formula & space group & functional & result \\
\hline
MgBeSe$_{2}$ & P$\bar{4}$m2 & LDA & elastic Debye temperature 319.5 K \\
WPt$_{5}$ & R32 & SevenNet-0 (machine-learned potential) & bulk modulus 267 GPa \\